Calculated properties

| crystal | case | theory | remark | C_Q(¹⁷O) [MHz] |
|---|---|---|---|---|
| a-InGaZnO4 | O atom (bonded to 2 Ga and 1 Zn; 2.84 Å from the defect) at an O vacancy holding one H (charge +1; as H on metal; the missing O was bonded to 2 Ga and 1 Zn; nearest metals Ga at 1.9 Å, Zn at 2.4 Å, Ga at 2.9 Å, Ga at 3.0 Å and In at 3.5 Å) | HSE06 on r2SCAN geometries | such values missed their lab check; a learned potential made the glass | 5.85 |